Calculated properties

r²SCAN run on Gd2S3-type Y2O3 (space group Pnma), (101) surface, ending in Y over O finished: specific surface energy = 1.28 J/m^2 [experiment: Y2O3 (cubic, Ia-3): mean surface energy 1.66 J/m² (surface enthalpy)]
r²SCAN+rVV10 with HSE06 band edges run on CdTe (space group P6422), Te vacancy, in the growth that favours it most (remark: further charges may be stable) finished: ΔHf (EF = E_VBM + Eg/2) = 0.87 eV